First-principles data

Within r2SCAN meta-GGA, hexagonal La3Ge5 (P-62c) is found to have a ΔEf of -0.9 eV atom⁻¹.

trigonal HfZrS (P3m1) was studied in r2SCAN meta-GGA, where its average interband contribution to Im(ε) in the 800–2500 nm range equals 28.

monoclinic Sc2Nb4Al3C3 (C2/c) was studied in r2SCAN meta-GGA, where its N_3d(EF) of Sc in states/(eV·Sc atom) equals 0.79, its N_4d(EF) of Nb in states/(eV·Nb atom) equals 0.83, its N_3p(EF) of Al in states/(eV·Al atom) equals 0.22 and its N_2p(EF) of C in states/(eV·C atom) equals 0.11.

C4H10CaN2O5 (P-1) was studied in r2SCAN+rVV10, where its Pugh ratio (K/G) equals 2.09, its longitudinal sound velocity equals 4.83 km/s, its vt equals 2.61 km/s, its Debye-averaged speed of sound equals 2.91 km/s, its Debye temperature equals 428 K and its κph,min equals 1.4 W/(m K).

Within r2SCAN meta-GGA, orthorhombic LaAuGe2 (Cmcm) is found to have a N_5d(EF) of La in states/(eV·La atom) of 0.41, a N_4f(EF) of La in states/(eV·La atom) of 0.085, a N_5d(EF) of Au in states/(eV·Au atom) of 0.082, a N_4s(EF) of Ge in states/(eV·Ge atom) of 0.047 and a N_4p(EF) of Ge in states/(eV·Ge atom) of 0.22.

Within r2SCAN meta-GGA, hexagonal FrCmO2 (P63/mmc) is found to have a convex hull distance ΔE_hull of 0.0 meV/atom, a density ρ of 10.15 g cm⁻³, a total magnetic moment of 0.00 μB per formula unit and an E_form (SOC) of -2.583 eV atom⁻¹.

monoclinic vanadium(III) iodide (VI3) (C2/c) was studied in r2SCAN+U+rVV10, where its electron effective mass equals 26.00 m_0.

Within r2SCAN meta-GGA, tetragonal YRh4Sn6 (I-42m) is found to have a shear modulus of 54.5 GPa, an elastic modulus (E) of 142 GPa, a lateral contraction ratio ν of 0.30, a density ρ of 8.66 g cm⁻³, a bulk modulus of 120 GPa and a universal anisotropy factor AU of 0.25.

Within r2SCAN meta-GGA, hexagonal Y3CrAl3Sn2 (P-62m) is found to have an average partial charge on yttrium by Bader partitioning of 1.54 e, an average partial charge on chromium by Bader partitioning of -0.75 e, an average partial charge on aluminum by Bader partitioning of 0.06 e and an average partial charge on tin by Bader partitioning of -2.02 e.

Within r2SCAN meta-GGA, orthorhombic Li13Si4 (Pbam) is found to have an unscreened free-carrier plasma energy ħω_p of 2.22 eV, a minimum unscreened plasma energy over polarizations of 1.32 eV, a lowest plasmon energy of 13.12 eV, a solar absorptance αs (opaque) of 60 %, a fraction of daylight transmitted by a 10-nm-thick film of 32 % and a width of the energy range where the principal components of Re ε differ in sign of 0.38 eV.

Within r2SCAN+rVV10, triclinic C17H12F3NO2 (P-1) is found to have an effective mass of holes in the [011] direction of 2.1 m_0 and a hole mass along an axis tilted 19° from [1−11] of 32 m_0.

Within r2SCAN meta-GGA, Mg4Pd5Ag (P4/mmm) (remark: elastically unstable) is found to have a density ρ of 7.78 g cm⁻³.

CaPt5As (P4/mmm) was studied in r2SCAN meta-GGA, where its real part of the dielectric function at 633 nm equals 3.9 and its imaginary relative permittivity (2nk) at 633 nm equals 30.

Within r2SCAN meta-GGA, orthorhombic Sc3RhInGa2Ge2 (Amm2) is found to have an unscreened free-carrier plasma energy ħω_p of 2.70 eV, a lowest plasmon energy of 15.13 eV, a solar absorptance αs (opaque) of 50 %, a fraction of daylight transmitted by a 10-nm-thick film of 21 %, a width of the energy range where the principal components of Re ε differ in sign of 0.00 eV and an average interband contribution to Im(ε) in the 800–2500 nm range of 17.

Within r2SCAN meta-GGA, orthorhombic MnFe5Ni6 (Cmmm) is found to have a mean atomic volume of 11 A^3/atom.

tetragonal Hf2TiAuN (P4/mmm) was studied in r2SCAN meta-GGA, where its lightness (L*) equals 76, its CIELAB a* (+ red, − green) equals 0.00, its b* coordinate in CIELAB colour space equals -1 and its chroma in the CIE L*a*b* colour space equals 1.

KCeIn2Br6 (R3) was studied in r2SCAN+U, where its mean atomic volume equals 40 A^3/atom.

Within r2SCAN+U+rVV10, tetragonal CuMoTeO6 (P-421m) is found to have a magnetization M of 0.1 Bohr magnetons per atom.

BiNiTe (P3m1) was studied in r2SCAN+rVV10, where its tellurium 5s occupation number per atom equals 1.9, its mean energy of the filled tellurium 5s states measured from the Fermi level equals -11.77 eV, its tellurium 5p occupation number per atom equals 4.3 and its mean energy of the filled tellurium 5p states measured from the Fermi level equals -3.58 eV.

rhombohedral Ag3Sc3HfTe8 (R-3m) was studied in r2SCAN+rVV10, where its energy separation ΔE to the next valence band equals 0.00 eV.

Within r2SCAN meta-GGA, BaRuRhP2 (I-4m2) is found to have a mean atomic volume of 20 A^3/atom.

Within r2SCAN meta-GGA, orthorhombic Pd5AuAs2 (Immm) is found to have a principal component of the electric field gradient at the arsenic site of -8.61 ×10²¹ V/m², a quadrupole asymmetry parameter for arsenic of 0.64, a magnitude of the As quadrupole coupling constant of 64.7 MHz and a highest-frequency As NQR line of 34.5 MHz.

VFeCo4Ga2 (R-3m) was studied in r2SCAN meta-GGA, where its elastic constant C11 equals 363 GPa, its elastic constant C12 equals 123 GPa, its elastic constant C13 equals 97.2 GPa, its elastic constant C33 equals 402 GPa, its elastic constant C44 equals 85.6 GPa and its elastic constant C14 equals -40.7 GPa.

rhombohedral CuRhSe2 (R-3m) was studied in r2SCAN meta-GGA, where its mh* (ab plane) equals 1.6 m_0 and its effective hole mass along the crystallographic c axis equals 0.71 m_0.